## single Cu adatom at an A-type step on Cu(111) with Si in every other edge site
transition-state theory on r2SCAN+rVV10 results
remark: this method missed its lab check on barriers; the added element's arrangement is assumed; the prefactor is assumed, and may be tenfold off
k_ex,down per path (T = 25 °C): 2.7e+08 s⁻¹
k_ex,down per path (T = 100 °C): 1.6e+09 s⁻¹
k_ex,down per path (T = 250 °C): 1.3e+10 s⁻¹
k_ex,down per path (T = 400 °C): 3.9e+10 s⁻¹